Computed values

GW (G0W0 from PBE) predicts that 1T-HfS2 (space group P-3m1) (-0.5% biaxial strain in the (0001) plane) has a calculated minimum direct band gap of 2.783 eV.